DFT results

Within r²SCAN-D4//ωB97X-D3(BJ), the gas-phase dissociative electron attachment e⁻ + Si(OMe)3(dmp) → Si(OMe)3 + dmp⁻ (dmp: 3-dimethylaminopropyl) (remark: not checked against measurements) is found to have a thermodynamic energy threshold E$_{thr}$ at 0 K of 3.78 eV.

Within PBEsol (partly with r²SCAN force constants) + T-matrix and Boltzmann transport, an interstitial Al atom in β-gallium oxide (charge +3, no free-carrier scattering, 1e20 defects/cm³, axes b < c < a) (remark: the same calculation in r2SCAN missed its lab check on dopants that give free carriers; the defect's scattering is probably a little low) is found to have a κ$_{ph}$ (∥ a, 300 K) of 9.01 W m-1 K-1, a lattice thermal conductivity along the b axis at 300 K of 13.5 W m-1 K-1 and a lattice thermal conductivity κ$_{L}$ along c* at 300 K of 11.6 W m-1 K-1.

Within RPBE on r²SCAN geometries, a vanadium-on-Ru substitution in ruthenium aluminide (RuAl) in Pm$\bar{3}$m, no. 221 (remark: not checked against measurements) is found to have a defect formation energy of dissolved V, chemical potentials fixed by bulk V and bulk Ru of 0.68 eV.

Within HSE06 on r²SCAN geometries, a Zn atom (bonded to 5 O; 2.66 Å from the defect) at interstitial H (charge -1; as a hydroxyl; nearest metals Ga at 2.4 Å, Zn at 2.7 Å, Ga at 2.7 Å, Ga at 3.0 Å and Zn at 3.1 Å) in a-Ga-Zn-O (cation ratio Ga:Zn = 2:1) (remark: such values missed their lab check; a learned potential made the glass; metals trap two of the electrons) is found to have a zinc-67 quadrupolar coupling C_Q of -24.2 MHz.

O_i near the Al$_{2}$O$_{3}$/4H-SiC(0001) interface (0.4 Å into the amorphous Al2O3 from interface 2, the C face, (000-1), of 4H-SiC against Al2O3, bonded to 1 Al + 1 C at charge +1, bonded to 1 Al + 1 C at charge 0) was studied in HSE (remark: one site in one model; shallow levels aren't counted), where its favoured charge state with the Fermi energy at the 4H-SiC VBM equals 1 e and its thermodynamically stable charge state with the Fermi level at the 4H-SiC CBM equals 0.00 e.

Within RPBE//r²SCAN+rVV10, the reaction O-H* + Cu(hfac)(vtms) → O-Cu(vtms)* + Hhfac (first ligand exchange; vtms = vinyltrimethylsilane) on hydroxylated monoclinic HfO2(-111), with 2.3 terminal OH and 2.3 bridging OH per nm² (1.31 nm² cell) (remark: r2SCAN+rVV10 missed its lab check on barriers; a higher saddle may lie on the way; a lower path may exist) is found to have a ΔE$_{TS}$ with reactants at infinite separation as reference of 2.61 eV and a reverse reaction barrier relative to the adsorbed product state of 0.07 eV.

Within B2GP-PLYP-D3(BJ)//ωB97X-D3(BJ), the gas-phase ion-pair formation e⁻ + Ta(NMe2) → Ta⁻ + NMe2⁺ (rearranged) + e⁻ (remark: not checked against measurements; spin-contaminated; an atom's spin-orbit lowering may be too small) is found to have a thermodynamic energy threshold E$_{thr}$ at 0 K of 9.55 eV.

Within TASK, O_i close to the Si(111)–SiO$_{2}$ boundary (5.6 Å into the amorphous SiO2 from interface 2, bonded to 2 Si at charge 0, bonded to 2 Si at charge -2) (remark: one site in one model; one charge is only metastable; the defect moves or rebonds away from this site; its depth differs with its charge; the same calculation in HSE06 missed its lab check) is found to have an E$_{t}$ − E$_{v}$ (0/-2), Si of -0.46 eV and an E$_{t}$ − E$_{v}$ (-1/-2), Si of -0.43 eV.

Within HSE, N_O point defect close to the interface of amorphous SiO$_{2}$ on amorphous InGaZnO$_{4}$ (1.1 Å into the amorphous InGaZnO4 from interface 2) (remark: one site in one model; a metastable level; includes a wider rearrangement of the stack; this method missed its lab check) is found to have an E(+2/+1) − E$_{V}$, with E$_{V}$ of amorphous InGaZnO$_{4}$ of 1.50 eV and an E(+1/0) − E$_{V}$, with E$_{V}$ of amorphous InGaZnO$_{4}$ of 1.06 eV.

The band of the antisymmetric Mo-O stretch of O bonded to In and Mo (2 modes per cell) at the reacting site after the step MoO2Cl2 → MoO2Cl* + Cl* on bare bixbyite In$_{2}$O$_{3}$(111) (1.8 nm² cell) was studied in GGA-PBEsol (remark: other bonds also changed, which the equation doesn't show; the product may have lower forms), where its mean bond distance of the stretching bonds equals 1.740 Å.

Within DD-r²SCAN, a pair made of a Sc-on-Al substitution and a Ti-on-Al substitution in aluminum nitride (AlN) (in its lowest form at each charge) (remark: not checked against measurements) is found to have an algebraically smallest eigenvalue of P$_{ij}$, the elastic dipole tensor, in the 0 charge state (positive if the crystal expands) of 8.6 eV, a middle principal value of the elastic dipole tensor P$_{ij}$ at q = 0 (positive = expands the crystal) of 19.5 eV and a largest principal value of the elastic dipole tensor in charge state 0 (positive for lattice expansion) of 21.4 eV.

The reaction O-SiH3* + HCOOH → O-SiH2(O2CH)* + H2 (co-reactant's ligand exchange; following O-H* + SiH3(NiPr2) → O-SiH3* + HNiPr2; the grafted Si is bonded to one O of the surface) on α-cristobalite SiO$_{2}$(101) surface with 4.9 single silanol groups/nm² (1.63 nm² cell) was studied in transition-state theory on rev-vdW-DF2//r²SCAN+rVV10 (remark: r2SCAN+rVV10 missed its lab check on barriers), where its log10 reaction rate (s⁻¹ per free site, from the gas, 1 Torr, 100 °C) equals -6.6, its log10 reaction rate (s⁻¹ per free site, from the gas, 1 Torr, 200 °C) equals -5.2, its log10 reaction rate (s⁻¹ per free site, from the gas, 1 Torr, 300 °C) equals -4.3, its log10 reaction rate (s⁻¹ per free site, from the gas, 1 Torr, 400 °C) equals -3.6, its log10 of the rate constant (s⁻¹) for reaction from the adsorbed state at 100 °C equals -4.3 and its log10 of the rate constant (s⁻¹) for reaction from the adsorbed state at 200 °C equals -1.0.

Within r²SCAN+rVV10, SiH(NMe2)3 adsorbed on bare InP(110) (coverage 0.68 per nm², intact) is found to have a surface preparation energy (distortion to the adsorption geometry) of 0.41 eV, an energy cost of distorting the adsorbate from its free geometry to its adsorbed geometry of 0.73 eV, an interaction energy between the distorted adsorbate and distorted surface of -2.27 eV and an E$_{c}$^nl contribution to E$_{ads}$ of -0.63 eV.

a TiC(001)/P4mm-PbZr$_{0.5}$Ti$_{0.5}$O$_{3}$(001)/TiC(001) capacitor under short-circuit boundary conditions (17 cation planes thick, ending in PbO, ordered alloy, rock-salt TiC strained to fit the film, abrupt single-domain model) was studied in PBEsol on r²SCAN+rVV10 geometries (remark: the same calculation in HSE06 missed its lab check; the electrode is strained by up to 7.7%; a band edge is near the Fermi level in r2SCAN+rVV10, so carriers may spill into the film), where its Φ$_{n}$ (P pointing away from the interface) equals 1.30 eV, its electron barrier height for polarization directed toward the interface equals -0.01 eV, its hole Schottky barrier height with polarization pointing away from the interface equals 1.11 eV and its hole barrier Φ$_{h}$ at the interface with positive bound polarization charge equals 2.43 eV.

An Al atom (bonded to 2 C and Cl, and to 3 W of the surface) of intact adsorbed AlMe2Cl on uncovered (110) face of tungsten (coverage 0.88 per nm²) was studied in r²SCAN on r²SCAN+rVV10 geometries (remark: at best metastable, as a reacted form is lower), where its Bader atomic charge q(Al) in the electronic ground state equals 2.09 e, its Al Bader charge (core-hole state, incl. hole charge) equals 1.38 e and its adsorbate Bader electron gain in the core-hole state (overstates charge transfer) equals 1.37.

Within HSE, an interstitial Pd atom in cuprite cuprous oxide (remark: a lower state may be missing; this method missed its lab check on levels) is found to have a no-phonon line energy for electron trapping by the defect in charge state +1 of 1.59 eV, a lattice reorganization energy λ (e⁻ capture, initial q = +1) of 0.07 eV, a luminescence band maximum for radiative capture of an electron by the defect with charge +1 of 1.52 eV and a 300 K emission peak width (FWHM) for capture of a CBM electron by the +1 charge state of 0.14 eV.